Formula	Symmetry	Method	Formation energy [eV per atom]
CTe2	R-3c	r2SCAN+rVV10	1.1
trigonal Hg2MgSSe2	P3m1	PET-OMat-S (machine-learned potential)	-0.4
Mg4SSe2Te	I-42m	PBEsol	-1.2
Cd3PtAu2	P4/mmm	OFR2	-0.2